DFT results

At the MS2 level, the (100) surface of K2PtH4 (space group P42/mnm) (8.3 Å film) (remark: doubtful: it includes the strain energy of another functional's geometry) shows a γ_surf of 0.2 J m⁻².
At the HSE06 level, Zn2BeSSe2(100) surface (space group Imm2) (3.8 Å film) shows a γ_surf of 0.3 J m⁻².
At the LDA level, CoPS(100) surface (space group P2_1/c) (10.7 Å film) (remark: doubtful: it includes the strain energy of another functional's geometry) shows a γ_surf of 1.0 J m⁻².
According to PBEsol, the (10-10) surface of CaHgSn (space group P63mc) (12.5 Å film) has a γ_surf of 1.0 J m⁻².
According to r²SCAN, the (110) surface of HfTiCu (space group P4/mmm) (8.6 Å film) has a γ_surf of 2.1 J m⁻².
At the r²SCAN level, intermetallic Co4CuGa5(110) surface (space group P4/mmm) (8.0 Å film) shows a γ_surf of 1.4 J m⁻².
According to HSE06, intermetallic AgIn5(110) surface (space group P4/mmm) (4.6 Å film) (remark: doubtful: it includes the strain energy of another functional's geometry) has a γ_surf of 0.5 J m⁻².
According to PBEsol, the (11-20) surface plane of magnesium hafnium indium nitride MgHf4InN2 (space group P-6m2) (8.0 Å film) has a γ_surf of 2.0 J m⁻².
At the optB86b-vdW level, BPSe4(100) surface (space group I-4) (5.6 Å film) (remark: doubtful: it includes the strain energy of another functional's geometry) shows a γ_surf of 0.4 J m⁻².
According to r²SCAN, the (110) surface of RbAg3Te2 (space group C2/m) (13.0 Å film) has a γ_surf of 0.3 J m⁻².
At the PET-OMat-S (machine-learned potential) level, the (111) surface plane of sodium palladium hydride Na2PdH6 (space group Fm-3m) (4.2 Å film) shows a γ_surf of 0.2 J m⁻².
According to PET-MAD-S 1.6 (machine-learned potential), the (0001) surface of CdSb2 (space group P-3m1) (5.5 Å film) has a γ_surf of 0.9 J m⁻².